Simulation summary

Compound	Case	Functional	Remark	Result
Cu self-diffusion along the coincidence interface of Cu(111) with bcc Ta(110)	matched at 14:10 surface cells, rotated by 10.2°, Ta strained by 3.1% and -2.7%	GGA-PBEsol	the same calculation in r2SCAN missed its lab check; an idealized interface	Cu vacancy migration energy along [-101] 0.68 eV; Cu vacancy migration energy along [1-21] 0.68 eV; Cu SIA migration energy along [-101] 0.73 eV; Cu SIA migration energy along [1-21] 0.73 eV
Cu self-diffusion along the Σ9 (111)/(-1-15)[1-10] asymmetric tilt grain boundary in fcc Cu	-	RPBE	the same calculation in r2SCAN missed its lab check	Cu vacancy migration energy along [1-10] 0.25 eV; Cu vacancy migration energy along [11-2] 0.60 eV; Cu SIA migration energy along [1-10] 0.18 eV
Cu self-diffusion along the coincidence interface of Cu(111) with Al-terminated wurtzite AlN(0001)	matched at 13:9 surface cells, rotated by 13.9°, AlN strained by -2.2% and -2.2%	GGA-PBEsol	the same calculation in r2SCAN missed its lab check; an idealized interface	Cu vacancy migration energy along [-101] 0.77 eV; Cu vacancy migration energy along [1-21] 0.77 eV; Cu SIA migration energy along [-101] 0.52 eV; Cu SIA migration energy along [1-21] 0.52 eV
Cu self-diffusion along the coherent interface of Cu(111) with two sheets of h-BN	1:1 supercell match, relative rotation 0°, with the strain (0.7% and 0.7%) applied to BN	rev-vdW-DF2	the same calculation in r2SCAN missed its lab check; an idealized interface	Cu vacancy migration energy along [-101] 0.54 eV; Cu vacancy migration energy along [1-21] 0.54 eV; Cu SIA migration energy along [-101] 0.14 eV; Cu SIA migration energy along [1-21] 0.14 eV